Computed values

Formula  Symmetry  System  Method  Remark  Result
Ti₂TaMo₃  P3m1  -  EAM (force field)  -  wavenumber of the lowest-lying optical phonon at the Brillouin zone centre (negative if imaginary) 129.6 cm⁻¹
Mo₂C  Pnnm  (010) slab, 7.8 Å thick film  HSE  -  density of states within about 0.2 eV of the Fermi energy 0.622 states/eV per atom
ordered InTe₀.₂₅S₀.₇₅  Pm  substitutional bismuth on the tellurium site, on 1 of 4 sublattice sites  r²SCAN  -  a 4.915 Å; length of lattice vector b 4.026 Å; lattice constant c 10.97 Å; average distance from the impurity site to the 3 nearest atoms 2.938 Å; change in average atomic volume -0.613 %
KP  P2₁2₁2₁  (100) slab, 15.0 Å thick film  SCAN  doubtful: the gap is so narrow that the bands may be crossed or inverted  calculated bandgap energy 0.05 eV
SrPtIn  P31m  substitutional tin on the indium site, on 1 of 9 sublattice sites  r²SCAN  -  density of states within about 0.4 eV of the Fermi energy 0.466 states/eV per atom
Y₂Zr₂O₇  C2/m  (010) slab, 14.1 Å thick film  HSE12  -  electron affinity 1.46 eV
TaFeSi  Pnma  substitutional tungsten on the tantalum site, on 1 of 8 sublattice sites  mBEEF  -  density of states within about 0.4 eV of the Fermi energy 0.633 states/eV per atom
TiPd₅Sb  P4/mmm  neutral vacancy on the titanium sublattice, 28 atoms per supercell  HSEsol  -  density of states within about 0.4 eV of the Fermi energy 0.238 states/eV per atom